At the transition-state theory on r²SCAN+rVV10 level, the reaction Si-O + HBr → Si-Br + H-O of one molecule with one Si-O bond in OSG (SiCOH) with a Si-CH₂-Si to Si-O-Si ratio of 1:3 (Si₃₂C₁₆O₄₈H₃₂ cell) (at one 1.64 Å bond picked for a low transition state, with the attacked Si bonded to 3 O and 1 C, and the leaving O to 2 Si at an angle of 135° to the bond) (remark: not checked against measurements; the glass is a bond-switching model; rough, as the saddle's unstable mode wasn't resolved; no tunnelling or back reaction) shows a log₁₀(k_0/s⁻¹) at 25 °C, with the zero-point term absorbed into the prefactor k_0 of 10.9, a log10 rate coefficient (s⁻¹, molecule already at the bond, 400 °C) of 3.6, a log10 per-bond rate (s⁻¹, equilibrated with 1 bar of gas, 400 °C) of -3.0, a log₁₀(k_0/s⁻¹) at 400 °C, with the zero-point term absorbed into the prefactor k_0 of 11.6, a log10 rate coefficient (s⁻¹, molecule already at the bond, 900 °C) of 7.2 and a log10 per-bond rate (s⁻¹, equilibrated with 1 bar of gas, 900 °C) of 0.6.
According to harmonic transition-state theory on optB88-vdW//rev-vdW-DF2, the reaction SiHF3* → SiF3* + H* on Si-terminated PtSi(011) (axes b < a < c) (remark: the same calculation in rev-vdW-DF2 missed its lab check on barriers) has a log10 of the forward rate coefficient in s⁻¹ at 200 °C of 7.5, a log10 of the forward rate coefficient in s⁻¹ at 300 °C of 8.2, a log10 of the forward rate coefficient in s⁻¹ at 400 °C of 8.7, a log10 of the site-normalized backward rate constant in s⁻¹ at unit coverages, 300 °C of -0.8 and a log10 of the reactive sticking coefficient at 300 °C of -4.6.
At the LDA level, monoclinic (P21/c) Hf0.5Zr0.5O2 with La on 6.25% of the cation sites, Ti on 3.12% of the cation sites and compensating vacancies on 1.56% of the O sites (stress-free, one quasi-random Zr15Hf14La2TiO63 cell) (remark: not checked against measurements) shows a theoretical E_gap (counting any defect levels) of 2.7 eV.
At the ωB97X-D3(BJ) level, gaseous YOF⁻ (doublet, anion of: fluorooxoyttrium) shows a zero-point energy of 0.089 eV.
At the r²SCAN + SOC level, Mo₂C [#60] (r2SCAN structure, axes a < c < b) shows a specific Sharvin conductance, (111) plane of 0.704 ×10¹⁵ S/m².
At the r²SCAN level, an extra barium atom in fluorosilicate glass (SiOF) with F content of 7% (charge +1, mean over cells' lowest sites) (remark: the glass is a bond-switching model) shows a Bader charge of Ba of 1.32 e and a total magnetization of 1 μB.
According to rev-vdW-DF2, the reaction SiHBr2* → SiBr2* + H* on Si/Ti-terminated C54-TiSi2(131) (axes a < b < c) (remark: a reactant or product has no intact minimum) has a Si-H bond length in the transition state (breaking bond) of 2.19 angstrom, a ν‡ (magnitude of the imaginary frequency, fixed slab) of 659 cm-1, a net atomic Bader charges summed over the adsorbate in the transition state of -0.91 e and a zero-point vibrational energy correction to the forward reaction barrier of -0.08 eV.
At the r²SCAN+rVV10 level, Nb on Hf's site in free-standing monolayer 1T-HfSe2 (remark: a lower bound, as the guest's own compounds aren't counted; not checked against measurements) shows an energy of formation when neutral, hafnium-rich, taking niobium from its bcc crystal of 2.26 eV and an energy of formation when neutral, selenium-rich, taking niobium from its bcc crystal of -2.14 eV.